DFT results

[r²SCAN] YIrAl5 (space group P4/mmm): reflectance at a wavelength of 450 nm = 47 %, reflectance at a wavelength of 550 nm = 53 %, reflectance at a wavelength of 633 nm = 52 %, reflectance at a wavelength of 650 nm = 52 %
[r2SCAN shifted to the HSE06 gap] RbTlPb2F6 (space group Amm2): refractive index n (λ → ∞) = 1.74, high-frequency dielectric constant ε∞ = 3.03, index of refraction n for 589 nm light = 1.78, long-wavelength birefringence = 0.008, birefringence at a wavelength of 589 nm = 0.009, V-number = 28
[r2SCAN+rVV10] K3La2NpS6 (space group C2/m): largest on-site spin moment (sphere-integrated) = 3.67 μ_B
[r²SCAN] YCo4Zn (space group F-43m): average net Bader charge per Y atom = 1.55 e, average net Bader charge per Co atom = -0.40 e, average net Bader charge per Zn atom = 0.03 e
[r²SCAN] TaPtSi (space group P-62m): ε″ (interband, 3 eV) = 13, ε″ (interband, 5 eV) = 12
[r2SCAN+rVV10] TiTa2S6 (space group C2/m): bulk elastic modulus = 46 GPa
[r²SCAN] Ti2Pd2Sn (space group R-3m): ε″ (interband, 0.5 eV) = 38, ε″ (interband, 0.75 eV) = 31, ε″ (interband, 1 eV) = 31, ε″ (interband, 1.25 eV) = 26, ε″ (interband, 1.5 eV) = 24, ε″ (interband, 2 eV) = 26
[r2SCAN+rVV10] Ba4Te2I3 (space group P-3m1): formation energy from the elements = -1.96 eV atom⁻¹
[r²SCAN] Ca2Pt5Ga4 (space group Fmmm): Ga quadrupolar coupling constant CQ (absolute value) = 40.2 MHz, maximum gallium nuclear quadrupole resonance (NQR) frequency = 21.3 MHz
[r²SCAN] Ga13Sn3 (space group Amm2), Sn-119 Moessbauer spectrometry: average isomer shift relative to CaSnO3 or SnO2 = 2.62 mm/s
[r²SCAN] HfZr3O8 (space group I-42m): effective mass of electrons = 0.93 m_e
[r2SCAN+U] BaSr2Cr2O8 (space group C2): Sr quadrupolar coupling constant CQ (absolute value) = 43.2 MHz, maximum strontium nuclear quadrupole resonance (NQR) frequency = 7.19 MHz, main component Vzz of the EFG tensor at Cr = 8.38 ×10²¹ V/m², Cr quadrupolar asymmetry parameter ηQ = 0.56, Cr quadrupolar coupling constant CQ (absolute value) = 30.4 MHz, maximum chromium nuclear quadrupole resonance (NQR) frequency = 16.0 MHz
[r2SCAN+U shifted to the HSE06 gap] spinel CoFe2O4 (space group Fd-3m): refractive index n (λ → ∞) = 2.23, high-frequency dielectric constant ε∞ = 4.96, index of refraction n for 589 nm light = 2.36, E_onset (direct absorption, α = 1/μm) = 2.80 eV, calculated energy difference ΔE (absorption onset minus band gap) = 1.10 eV, E_onset (direct absorption, α = 10/μm) = 3.26 eV [experiment: refractive index = 2.48 (at 589 nm)]
[r2SCAN+rVV10 shifted to the HSE06 gap] Cs2Pt3Se4 (space group Fmmm): calculated energy difference ΔE (absorption onset minus band gap) = 0.15 eV, E_onset (direct absorption, α = 10/μm) = 2.74 eV, α_direct at λ = 589 nm = 0.00 per μm, ideal solar cell efficiency for a 0.5 μm thick absorber with direct absorption only = 14.5 %
[r²SCAN] Ta4GeSi (space group P4/mcc): maximum ρλ over the transport axes = 19.3 ×10⁻¹⁶ Ω m²
[r2SCAN+U shifted to the HSE06 gap] RbCr(C2O4)2·2H2O (space group C2/m): real part of the refractive index at 589 nm with the electric field 23° off the a axis = 1.44, RI at 589 nm (along b) = 1.57, refractive index at 589 nm at 21° to the c axis = 1.77